Formula  Space group  Method  Result
zinc chromium tungsten oxide Zn2CrWO6  P2_1/c  r2SCAN+U  electron density-of-states effective mass 0.81 m0; Nc at 300 K 1.8e+19 cm⁻³; spacing of the two lowest conduction bands in the spin channel of the CBM 0.49 eV; energy of the opposite-spin conduction band minimum above the CBM 0.67 eV; effective mass of a hole (m*h) 3.0 m0; m*_DOS,h 3.4 m0
CmCl3  P63/m  DFT-r2SCAN  energy separation to the next valence band of the same spin 0.00 eV
C19H13Cl2NO2S  P-1  r2SCAN+rVV10  mh* (19° from b*) 33 m0
yttrium manganese chromium oxide YMnCrO5  P2_1/c  DFT-HSE06  calculated minimum direct energy gap 1.74 eV